Computed values

Calculations on AlB<sub>2</sub> [P6/mmm, no. 191] with RPBE (remark: not checked against measurements) yield a combined area of the spin-up and spin-down Fermi surfaces of 34.0 Å⁻², a v<sub>F</sub> (Fermi-surface average) of 15.0 ×10⁵ m/s and a Fermi-level DOS per atom of 0.129 states/(eV atom).

Calculations on Ni<sub>2</sub>LaSi [R-3m, no. 166] with RPBE (remark: not checked against measurements) yield a combined area of the spin-up and spin-down Fermi surfaces of 26.4 Å⁻², a v<sub>F</sub> (Fermi-surface average) of 5.41 ×10⁵ m/s and a Fermi-level DOS per atom of 0.663 states/(eV atom).

Calculations on PtLa [Cmcm, no. 63] with RPBE (remark: not checked against measurements) yield a combined area of the spin-up and spin-down Fermi surfaces of 25.8 Å⁻², a v<sub>F</sub> (Fermi-surface average) of 6.09 ×10⁵ m/s and a Fermi-level DOS per atom of 0.729 states/(eV atom).

With LAK, we obtain for L10 TiGa [P4/mmm] (remark: not checked against measurements) a combined area of the spin-up and spin-down Fermi surfaces of 30.7 Å⁻², a v<sub>F</sub> (Fermi-surface average) of 5.27 ×10⁵ m/s and a Fermi-level DOS per atom of 0.587 states/(eV atom).

With r2SCAN+SOC, we obtain for Os [P63/mmc] (remark: not checked against measurements) a combined area of the spin-up and spin-down Fermi surfaces of 52.2 Å⁻², a v<sub>F</sub> (Fermi-surface average) of 7.96 ×10⁵ m/s and a Fermi-level DOS per atom of 0.580 states/(eV atom).

With r²SCAN, we obtain for CaNi2P2 [I4/mmm] (remark: not checked against measurements) a combined area of the spin-up and spin-down Fermi surfaces of 24.9 Å⁻², a v<sub>F</sub> (Fermi-surface average) of 5.50 ×10⁵ m/s and a Fermi-level DOS per atom of 0.405 states/(eV atom).

Calculations on YAu2Si2 [I4/mmm] with RPBE (remark: not checked against measurements) yield a combined area of the spin-up and spin-down Fermi surfaces of 17.9 Å⁻², a v<sub>F</sub> (Fermi-surface average) of 8.41 ×10⁵ m/s and a Fermi-level DOS per atom of 0.264 states/(eV atom).

Calculations on IrO<sub>2</sub> [P4<sub>2</sub>/mnm, no. 136] with RPBE (remark: not checked against measurements) yield a combined area of the spin-up and spin-down Fermi surfaces of 24.8 Å⁻², a v<sub>F</sub> (Fermi-surface average) of 3.45 ×10⁵ m/s and a Fermi-level DOS per atom of 0.516 states/(eV atom).

With TASK, we obtain for Cu<sub>4</sub>MgY [F-43m, no. 216] (remark: not checked against measurements) a combined area of the spin-up and spin-down Fermi surfaces of 22.5 Å⁻², a v<sub>F</sub> (Fermi-surface average) of 6.33 ×10⁵ m/s and a Fermi-level DOS per atom of 0.359 states/(eV atom).

With r2SCAN+SOC, we obtain for Co<sub>2</sub>CaSi<sub>2</sub> [I4/mmm, no. 139] (remark: not checked against measurements) a combined area of the spin-up and spin-down Fermi surfaces of 18.8 Å⁻², a v<sub>F</sub> (Fermi-surface average) of 5.63 ×10⁵ m/s and a Fermi-level DOS per atom of 0.317 states/(eV atom).

Calculations on SnAuCu [I4/mmm, no. 139] with r²SCAN (remark: not checked against measurements) yield a combined area of the spin-up and spin-down Fermi surfaces of 28.1 Å⁻², a v<sub>F</sub> (Fermi-surface average) of 11.9 ×10⁵ m/s and a Fermi-level DOS per atom of 0.284 states/(eV atom).

Calculations on Re<sub>2</sub>C [P6<sub>3</sub>/mmc, no. 194] with RPBE (remark: not checked against measurements) yield a combined area of the spin-up and spin-down Fermi surfaces of 27.6 Å⁻², a v<sub>F</sub> (Fermi-surface average) of 8.03 ×10⁵ m/s and a Fermi-level DOS per atom of 0.253 states/(eV atom).

With GGA-PBEsol, we obtain for Al<sub>2</sub>Pt<sub>3</sub>Sr [P6/mmm, no. 191] (remark: not checked against measurements; the lattice has imaginary phonons at 295 K in one or more functionals) a combined area of the spin-up and spin-down Fermi surfaces of 19.7 Å⁻², a v<sub>F</sub> (Fermi-surface average) of 9.68 ×10⁵ m/s and a Fermi-level DOS per atom of 0.262 states/(eV atom).

Calculations on VRh3 [Pm-3m] with TASK (remark: not checked against measurements) yield a combined area of the spin-up and spin-down Fermi surfaces of 34.6 Å⁻², a v<sub>F</sub> (Fermi-surface average) of 6.22 ×10⁵ m/s and a Fermi-level DOS per atom of 0.541 states/(eV atom).

With HSE, we obtain for Zn<sub>5</sub>Ca [P6/mmm, no. 191] (remark: not checked against measurements) a combined area of the spin-up and spin-down Fermi surfaces of 25.6 Å⁻², a v<sub>F</sub> (Fermi-surface average) of 10.8 ×10⁵ m/s and a Fermi-level DOS per atom of 0.279 states/(eV atom).

With GGA-PBEsol, we obtain for β-Ca (remark: not checked against measurements; the lattice has imaginary phonons at 295 K in one or more functionals) a combined area of the spin-up and spin-down Fermi surfaces of 19.9 Å⁻², a v<sub>F</sub> (Fermi-surface average) of 3.62 ×10⁵ m/s and a Fermi-level DOS per atom of 1.93 states/(eV atom).

Calculations on B2 AlRh with r²SCAN (remark: not checked against measurements) yield a combined area of the spin-up and spin-down Fermi surfaces of 17.6 Å⁻², a v<sub>F</sub> (Fermi-surface average) of 8.77 ×10⁵ m/s and a Fermi-level DOS per atom of 0.218 states/(eV atom).

With r²SCAN, we obtain for V<sub>2</sub>B<sub>3</sub> [Cmcm, no. 63] (remark: not checked against measurements) a combined area of the spin-up and spin-down Fermi surfaces of 30.2 Å⁻², a v<sub>F</sub> (Fermi-surface average) of 4.39 ×10⁵ m/s and a Fermi-level DOS per atom of 0.393 states/(eV atom).

With LAK, we obtain for RhTe [P6<sub>3</sub>/mmc, no. 194] (remark: not checked against measurements) a combined area of the spin-up and spin-down Fermi surfaces of 28.9 Å⁻², a v<sub>F</sub> (Fermi-surface average) of 6.82 ×10⁵ m/s and a Fermi-level DOS per atom of 0.599 states/(eV atom).

With RPBE, we obtain for InCu<sub>4</sub>Mg [F-43m, no. 216] (remark: not checked against measurements) a combined area of the spin-up and spin-down Fermi surfaces of 35.2 Å⁻², a v<sub>F</sub> (Fermi-surface average) of 8.13 ×10⁵ m/s and a Fermi-level DOS per atom of 0.472 states/(eV atom).

Calculations on Pd<sub>2</sub>B [Pnnm, no. 58] with r²SCAN (remark: not checked against measurements) yield a combined area of the spin-up and spin-down Fermi surfaces of 25.6 Å⁻², a v<sub>F</sub> (Fermi-surface average) of 8.30 ×10⁵ m/s and a Fermi-level DOS per atom of 0.264 states/(eV atom).

With LAK, we obtain for ScCo2Si2 [I4/mmm] (remark: not checked against measurements) a combined area of the spin-up and spin-down Fermi surfaces of 20.9 Å⁻², a v<sub>F</sub> (Fermi-surface average) of 5.46 ×10⁵ m/s and a Fermi-level DOS per atom of 0.348 states/(eV atom).

Calculations on CsCl-type RhTi with r²SCAN (remark: not checked against measurements; the lattice has imaginary phonons at 295 K in one or more functionals) yield a combined area of the spin-up and spin-down Fermi surfaces of 57.0 Å⁻², a v<sub>F</sub> (Fermi-surface average) of 4.23 ×10⁵ m/s and a Fermi-level DOS per atom of 1.36 states/(eV atom).

Calculations on Ta<sub>3</sub>B<sub>2</sub> [P4/mbm, no. 127] with r2SCAN+SOC (remark: not checked against measurements) yield a combined area of the spin-up and spin-down Fermi surfaces of 19.7 Å⁻², a v<sub>F</sub> (Fermi-surface average) of 6.65 ×10⁵ m/s and a Fermi-level DOS per atom of 0.253 states/(eV atom).